With r²SCAN shifted to the HSE06 gap, we obtain for AcTiO3Cl (C2/m) a static refractive index n(0) of 1.97, a clamped-ion dielectric permittivity ε(∞) of 3.90, a RI at 589 nm of 2.02, a Δn(λ → ∞) of 0.063, a Δn(589 nm) of 0.066 and an Abbe number V_d of 31.
Calculations on Tl2NpI2Cl4 (C2/m) with r²SCAN+rVV10 yield an E_above_hull of 63 meV atom⁻¹, an energy of cohesion of 3.48 eV/atom, a crystallographic density D_x of 5.73 g/cm3 and a formation energy with SOC of -1.482 eV/atom.
Calculations on tetragonal Au1 Mg6 Pd1 (I4/mmm) with r2SCAN yield an interband imaginary permittivity ε″ at 3 eV of 5.5 and an interband imaginary permittivity ε″ at 5 eV of 2.0.
Calculations on monoclinic O12 Pu3 Rb2 Sc1 (C2/m) with r²SCAN+U yield a magnetic moment of 0.00 μB/atom.
With r²SCAN+U, we obtain for rhombohedral As2 Ba1 Co1 O8 (R-3) an avg. Bader charge (Ba) of 1.71 e, an avg. Bader charge (Co) of 1.78 e, an avg. Bader charge (As) of 2.79 e and an avg. Bader charge (O) of -1.13 e.
Calculations on tetragonal F6 Mg2 Mn1 (P4_2/mnm) with r²SCAN+U yield an average Bader volume of Mg of 4.5 Å3, an average Bader volume of Mn of 9.9 Å3 and an average Bader volume of F of 14.2 Å3.
With r2SCAN, we obtain for monoclinic B2 Pd2 Pt3 (C2/m) a R at λ = 450 nm of 47 %, a R at λ = 550 nm of 52 %, a R at λ = 633 nm of 56 % and a R at λ = 650 nm of 58 %.
Calculations on HfTe3 (Cmcm) with r²SCAN+rVV10 yield a wavelength of the reflectance dip of 450 nm and a reflectance at the dip of 30 %.
Calculations on monoclinic Ag1 La8 Sn2 (C2/m) with r2SCAN yield a N(E_F) with SOC of 1.04 per eV per atom.
With r²SCAN+U shifted to the HSE06 gap, we obtain for tetragonal VO2 (vanadium dioxide) (I4/m) a calculated absorption onset relative to the band gap of 0.34 eV, a direct absorption edge (α = 10 μm⁻¹) of 2.84 eV, an optical absorption coefficient for vertical transitions at a wavelength of 589 nm of 0.00 per μm and a photovoltaic efficiency limit of a 0.5 μm film from direct optical transitions of 8.9 %.
With HSE06, we obtain for hexagonal Ba3 N1 P1 (P6_3/mmc) a calculated bandgap of 1.49 eV.
With r2SCAN, we obtain for tetragonal Cr1 Ta1 W4 (P4/mmm) a real part ε_1 of the complex permittivity for 633 nm light of 0.60 and an ε_2 at 633 nm of 24.